Si dangling-bond center (•Si≡N3) with its Si replaced by As near the interface between SiO2 and the underlying Si3N4, a-Si3N4 side of interface 1, d = 6.8 Å by r2SCAN (remark: one site in one model; a metastable level in HSE06; the same calculation in HSE06 missed its lab check) -> (0/-1) charge transition level above the a-Si3N4 VBM 2.40 eV, (-1/-2) charge transition level above the a-Si3N4 VBM 2.52 eV